Computed values

- pristine Ir(111), C atom (bonded to 3 H and C) of intact adsorbed HNEtMe, surface coverage 0.98 nm⁻²: RPBE ΔSCF on r²SCAN+rVV10 geometries (remark: not checked against measurements) core-level C 1s binding-energy shift (relative to C bonded to 3 H and C in gaseous HNEtMe, after adding the adsorbate-free surface's work function) -0.71 eV
- bare Ge(100) slab with p(2×2) dimer buckling, C atom (bonded to H, 2 C and Co; one of 5 alike) of intact adsorbed CoCp(CO)2, surface coverage 0.78 nm⁻²: r²SCAN ΔSCF on r²SCAN+rVV10 geometries (remark: not checked against measurements; less sure, as electrons probably drifted into a level that the hole pulls down) core-level C 1s binding-energy shift (relative to C bonded to H, 2 C and Co in gaseous CoCp(CO)2) -0.52 eV, final-state (screening) part of the C 1s shift (relative to C bonded to H, 2 C and Co in gaseous CoCp(CO)2) -1.99 eV